Calculated properties

* monoclinic CuCr2O6(OH)2 (#14): r2SCAN+U+rVV10 density 3.22 g/cm³, energy above competing phases 64 meV/atom